crystal, symmetry, functional, remark, E_f [eV atom⁻¹]
NaAgS, Cmme, DFT (LDA), doubtful: it includes the strain energy of another functional's geometry, -0.61